Calculated properties

Calculations on an aluminum substitutional on zinc in RbZn4(BO3)3 in P2/c, No. 13 (site 4g at 0.21 0.33 0.56, in the growth that favours it most) with r2SCAN with HSE06 band edges yield an energy of defect formation with the Fermi level at the gap centre of -0.16 eV.

Calculations on a random substitutional alloy of Sr1.3Ba0.7CuO3 in Immm, No. 71 with HSE yield a theoretical bandgap energy of 2.91 eV.

Calculations on an oxygen monovacancy in Bi7Nb3O18 in P1, No. 1 (site 1a at 0.31 0.47 0.93) with HSE (remark: further charges may be stable) yield a (2+/0) defect level above the top of the valence band of 2.59 eV and a (2+/0) defect level below the bottom of the conduction band of 0.67 eV.

Calculations on the (011) surface of Zn2Ni11O13 in Immm, No. 71 (terminated by a half-occupied layer of Zn over O, Ni, O, Ni, O, Ni, O and Zn and, on the other side, terminated by a half-occupied layer of Zn over O, Ni, O, Ni, O, Ni, O and Ni) with r2SCAN+U yield a mean surface energy γ of 1.28 J/m^2, a filled surface-state position with respect to the VB maximum of 0.45 eV, an unoccupied surface-state position below the conduction band edge of 0.73 eV and a mean surface stress (fxx + fyy)/2 (tension positive) of 2.5 N/m.

Calculations on the (010) surface of CsYP2O7 in P2_1/c, No. 14 (terminated by O over O, from the bulk band edges) with HSE yield an electron affinity (EA) of -0.09 eV.

Calculations on gold on the barium site in BaAu2O4 in I4_1/a, No. 88 (in equilibrium with the phases into which the crystal would decompose) with r2SCAN with HSE06 band edges (remark: further charges may be stable) yield a ΔEf(q = 0) with the Fermi energy at the VBM of 3.81 eV and a ΔEf(q = -1) with the Fermi energy at the VBM of 5.38 eV.

With r2SCAN+rVV10, we obtain for the (010) surface of Sr2GaAsSe5 in Cmc2_1, No. 36 (terminated by a half-occupied layer of Se over Se) a filled surface-state position with respect to the VB maximum of 0.37 eV and a mean in-plane tensile surface stress of 0.4 N/m.

With HSE, we obtain for a fluorine substitutional on oxygen in Ba3(BO3)P in P6_3/mmc, No. 194 a (+/−) defect level above the top of the valence band of 2.01 eV and a (+/−) defect level below the bottom of the conduction band of 0.26 eV.

With r2SCAN with HSE06 band edges, we obtain for a beryllium interstitial in wurtzite-derived BeSiN2 (remark: further charges may be stable) a number of unpaired electrons per defect of charge +2 of 0.00, a number of unpaired electrons per defect of charge +1 of 1 and a number of unpaired electrons per defect of charge 0 of 0.00.

Calculations on an oxygen monovacancy in SrWO4 in P4/nbm, No. 125 with HSE yield a (2+/+) defect level above the top of the valence band of 2.92 eV, a (2+/+) defect level below the bottom of the conduction band of 2.42 eV, a (+/0) defect level above the top of the valence band of 3.55 eV, a (+/0) defect level below the bottom of the conduction band of 1.78 eV, a (0/−) defect level above the top of the valence band of 5.29 eV and a (0/−) defect level below the bottom of the conduction band of 0.05 eV.

Calculations on an oxygen substitutional on phosphorus in SrZnPF in P4/nmm, No. 129 (in the growth that favours it most) with r2SCAN with HSE06 band edges (remark: further charges may be stable) yield an energy of defect formation with the Fermi level at the gap centre of 2.00 eV.

Calculations on a hydrogen interstitial defect in KZn2(BO3)Cl2 in R32, No. 155 (in the growth that favours it most) with r2SCAN with HSE06 band edges yield an energy of defect formation with the Fermi level at the gap centre of 1.32 eV.

With r2SCAN with HSE06 band edges, we obtain for an aluminum substitutional on silicon in Zn2GeSiN4 in P2_1, No. 4 (in equilibrium with the phases into which the crystal would decompose) (remark: further charges may be stable) an energy of defect formation with the Fermi level at the gap centre of 0.90 eV.

With r²SCAN, we obtain for the (011) surface of Ba2AgSi3 in Fddd, No. 70 (terminated by Ag over Si) a surface energy γ of 0.63 J/m^2.

Experimentally, SiC (6H, P63mc) has a work function of 4.7 eV (300 K, n-type). Calculations on the (10-11) surface of 57R-SiC in R3m (ending in SiC over SiC, SiC and Si2C2) with r²SCAN yield an E_vac − EF of 4.76 eV.

Calculations on the (102) surface of MgCd2ZnTe4 in I-4 (ending in Te over MgCd2ZnTe3, from the bulk band edges) with HSE yield a VBM depth below vacuum of 5.89 eV.

Calculations on a potassium substitutional on barium in BaAl2O(BO3)2 in R32, No. 155 with DD-RSH-CAM (remark: further charges may be stable) yield a (0/−) defect level above the top of the valence band of 2.47 eV and a (0/−) defect level below the bottom of the conduction band of 6.78 eV.

With r2SCAN+U, we obtain for the (21-30) surface of SrNiO3 in P6_3mc, No. 186 (terminated by O over O, Sr and O, from the bulk band edges) a VBM depth below vacuum of 5.98 eV.

Calculations on the (100) surface of SrNdCuS3 in Pnma (ending in S over Nd and S, from the bulk band edges) with HSE (remark: 4f levels left out) yield a VBM depth below vacuum of 5.74 eV.

Calculations on the (21-30) surface of Li8SiO6 in P6_3cm, No. 185 (terminated by LiO (out of Li2O) over LiO (out of Li2O), Li (out of Li2O), Li3O3, Li (out of Li2O) and Li, from the bulk band edges) with r²SCAN yield an electron affinity (EA) of -0.17 eV.

With r2SCAN+rVV10 with HSE06 band edges, we obtain for a nitrogen substitutional on oxygen in stibioclaudetite (SbAsO3) (site 4e at 0.35 0.64 0.45) (remark: further charges may be stable) a zero-phonon line for electron capture in charge state 0 of 3.20 eV, a relaxation energy for electron capture in charge state 0 of 0.74 eV, a mean phonon energy Eph for capture of an electron by the 0 charge state of 50 meV, a lower-bound Huang-Rhys factor for capture of an electron by the defect with charge 0 of 14.7, a classical NMP barrier (e⁻ capture, initial charge state 0) of 2.05 eV and a peak photon energy emitted if electron capture by the 0 charge state is radiative of 2.46 eV.

With DD-RSH-CAM, we obtain for Sc on Ti's site in rutile TiO2 in P42/mnm a (+/−) defect level above the top of the valence band of 0.63 eV and a (+/−) defect level below the bottom of the conduction band of 3.44 eV.

With r²SCAN, we obtain for the (112) surface of SrAu2ZnSn in I-4m2, No. 119 (terminated by Au over SrZnSn) a surface energy γ of 0.62 J/m^2.

Calculations on the (102) surface of Cu2InAlS4 in I-4, No. 82 (terminated by Cu2InAlS3 over S, from the bulk band edges) with HSE yield a VBM depth below vacuum of 6.12 eV.